DFT results

[PET-MAD-S 1.6 (machine-learned potential)] Ag2CaSr [P4/mmm]: enthalpy of formation = -0.26 eV atom⁻¹
[r²SCAN] Ga3CrTi4 [I4/mmm]: enthalpy of formation = -0.37 eV atom⁻¹
[PET-OMat-S (machine-learned potential)] AgAlSTe [Cc]: enthalpy of formation = -0.54 eV atom⁻¹
[HSE] Pd2La2Mg3 [C2/m] (remark: doubtful: it includes the strain energy of another functional's geometry): enthalpy of formation = -0.66 eV atom⁻¹
[LDA] In3RhIr2TiZr2 [Amm2] (remark: doubtful: it includes the strain energy of another functional's geometry): enthalpy of formation = -0.62 eV atom⁻¹
[HSE] Mg2Cd2S3Se [Cm]: enthalpy of formation = -1.16 eV atom⁻¹
[HSE] IrYO4 [P2_1/c] (remark: doubtful: it includes the strain energy of another functional's geometry): enthalpy of formation = -1.85 eV atom⁻¹
[r2SCAN+rVV10] orthorhombic copper metagermanate [Pmma] (remark: doubtful: it includes the strain energy of another functional's geometry): enthalpy of formation = -1.40 eV atom⁻¹
[MACE-MPA-0 (machine-learned potential)] AISe [P2_1]: enthalpy of formation = -0.40 eV atom⁻¹; vs experimental value: AgInSe2 (I-42d): formation enthalpy = -241.8 kJ/mol
[r²SCAN] BiSnBa2O6 [Fm-3m]: enthalpy of formation = -2.24 eV atom⁻¹
[HSE] FeNaP [P4/nmm] (remark: doubtful: it includes the strain energy of another functional's geometry): enthalpy of formation = -0.05 eV atom⁻¹
[MS1] Cd5ZnS5Te [Cm] (remark: doubtful: it includes the strain energy of another functional's geometry): enthalpy of formation = -0.60 eV atom⁻¹